Calculated properties

| Crystal | Space group | System | Method | Remark | Result |
|---|---|---|---|---|---|
| BaSrSi | F-43m | - | LDA | doubtful: the gap is so narrow that the bands may be crossed or inverted | calculated bandgap 0.12 eV |
| HfZrPd12In2 | I4/mmm | - | GGA-PBEsol | - | speed of sound (longitudinal, polycrystalline) 4.889 km/s; transverse wave speed cT in a polycrystalline solid 2.502 km/s; Debye temperature derived from elastic moduli 333.9 K |
| Sr3Ca5 | R-3m | neutral Ca-site vacancy (V_Ca) (site 1 of 3), in the calcium-rich limit, using a cell of 32 atoms | HSE | doubtful: it includes the strain energy of another functional's geometry | formation enthalpy 1.23 eV |
| Al3PAsSb | P3m1 | Si substitutional on As (Si_As) (site 1 of 2), substitution level 1/8 | r²SCAN | - | lattice constant a 4.067 Å; lattice parameter c 20.19 Å; avg. dopant–NN distance (4 neighbors) 2.410 Å; volume change per atom -0.076 % |
| CaTaNbRu3 | I4/mmm | - | r2SCAN+SOC | - | calculated bandgap 0.00 eV |
| PtAu4Ag4 | I4/mmm | (001) surface, 6.2 Å film | GGA-PBEsol | - | electron work function 4.99 eV |
| SrRuP | P4/nmm | (1 0 0) face, 4.0 Å thin film | r2SCAN+SOC | - | surface energy per unit area 1.19 J/m^2 |
| Mg4Ga2N | I4_1/amd | neutral Mg-site vacancy (V_Mg) (9-fold site), calculated in a cell of 28 atoms | rev-vdW-DF2 | - | DOS near EF (about ±0.4 eV) 0.261 states/eV per atom |
| β-WO3 | Pbcn | Fe substitutional on W (Fe_W), substitution level 1/8 | GGA-PBEsol | doubtful | substitutional energy 7.39 eV |
| Sr2ZnPBi | Cmc2_1 | (1 1 0) face, 8.5 Å thin film | r²SCAN | - | ionization energy 2.64 eV |
| LaPd2GeSb | Cmme | Sn substituting for Ge, 1 in 6 | r²SCAN | - | substitutional energy 0.17 eV |
| Mg3YSc3 | - | (0001) surface slab, thickness ≈ 13 Å, indices referred to the ordered cell, Cd substituted for the outermost Mg | GGA-PBEsol | - | calculated bandgap 0.00 eV |